Simulation summary

When PtPd₆Hg (P4/mmm, #123) is calculated with DFT (PBEsol), the computed band gap is 0.0 eV.

When Ga2TeS (R3m) (-1% uniaxial strain along [1-100]) is calculated with r²SCAN+D3(BJ), the computed band gap is 1.0 eV.

We ran AM05 on KScRu₂O₆ (P4/mmm, #123) and found that its computed band gap is 0.0 eV.

We ran DFT-LDA on SrMg₄Ge₃ (P4/mmm, #123) and found that its computed band gap is 0.0 eV.